Simulation summary

When CaPtW3O12 (space group R-3, no. 148) is calculated with DFT (r2SCAN), the volume is 19 Å³/atom.

We ran DFT (r2SCAN) on TmScMn2C2 (space group P-4m2, no. 115) and found that its density is 6.46 g/cm3, its decomposition energy (negative if stable) is 40 meV/atom and its density of states at the Fermi energy is 0.26 per eV per atom.

We ran hybrid DFT (HSE06) on ScTeI (space group Pmmn, no. 59) and found that its calculated min. direct gap is 1.43 eV.

We ran DFT-PBEsol on Cr2AlC MAX phase (space group P63/mmc) and found that its formation energy is -0.2 eV/atom.

When Pd2PtCuHg2 (space group P4mm, no. 99) is calculated with the RPA on the bulk modulus (on r²SCAN's orbitals), the bulk modulus K calculated within the RPA is 171 GPa.

When Hf4NiB (space group P-6, no. 174) is calculated with DFT (r2SCAN), the net spin moment is 0.0 μB per atom.

We ran r²SCAN+rVV10 on YbCrSb (space group P4/nmm, no. 129) and found that its volume is 23 Å³/atom.

We ran DFT (r2SCAN) on Ba4CaGe (space group R-3m) and found that its volume is 56 Å³/atom.